PuNi5 (P6/mmm), +1% biaxial strain in the (0001) plane by DFT (r2SCAN) => density of states within about 0.2 eV of the Fermi level 1.037 states/eV per atom, spin polarisation near the Fermi level -4.48 %, largest spin moment on one atom 4.735 μB